Calculated properties

We ran transition-state theory on rev-vdW-DF2//r2SCAN+rVV10 (no better than guessing on published processes) on the initial uptake of MoCl5 after the inhibitor pyrrole (100 Pa; a layer with a one-molecule gap in each cell wherever it stays) on clean W(110) vs. a-Si₃N₄ bearing 4.3 NH₂/nm² and 4.3 NH/nm² (precursor pressure of 10 Pa) (remark: this method missed its lab check on sticking probabilities; first steps on ideal surfaces, not a film's selectivity; one patch of a glass that a learned potential made; the limits are for a further step that takes 1 s or no time; the slab has a lower form; this approach missed its lab check on selectivity; uptake on Si3N4 is rough; uptake on W(110) is rough) and found that its lower bound on the base-10 logarithm of the uptake rate on W(110) relative to Si₃N₄ at 550 °C is -2.0 and its log10(uptake rate on W(110) / uptake rate on Si₃N₄) at 550 °C, upper limit is 1.4.